Calculations on the reaction O(surface) + 2 HF(g) → 2 F(surface) + H2O(g) on SiO$_{2}$(0001) (α-quartz, initially bare, Si-O-Si terminated) after O → 2 F substitution at 0.7 sites/nm² (simulation cell with a 1.44 nm² cross-section parallel to the surface) with RPBE//r²SCAN+rVV10 (remark: not checked against measurements) yield a mean reaction energy between zero coverage and this coverage of -1.78 eV.
Calculations on the reaction NH3(g) → N(surface) + 3/2 H2(g) on initially clean Ru(0001) after adsorption of 4.0 N atoms per nm² (simulation cell with a 0.76 nm² cross-section parallel to the surface) with rev-vdW-DF2//r²SCAN+rVV10 (remark: r2SCAN+rVV10 missed its lab check) yield a mean reaction energy between zero coverage and this coverage of -0.26 eV.